Calculations on AsNbO4 (space group Cmcm) with r2SCAN+rVV10 (remark: doubtful: it includes the strain energy of another functional's geometry) yield an E$_{form}$ of -2.15 eV/atom. Calculations on Pb$_{2}$PNbO$_{6}$ (space group Pmm2, no. 25) with MACE-MPA-0 (machine-learned potential) yield an E$_{form}$ of -1.82 eV/atom. Calculations on CdSiBi2 (space group P3m1) with DFT-PBE (remark: doubtful: it includes the strain energy of another functional's geometry) yield an E$_{form}$ of 0.33 eV/atom. With DFT-r2SCAN, we obtain for Ti3TaO8 (space group P2/m) an E$_{form}$ of -3.24 eV/atom.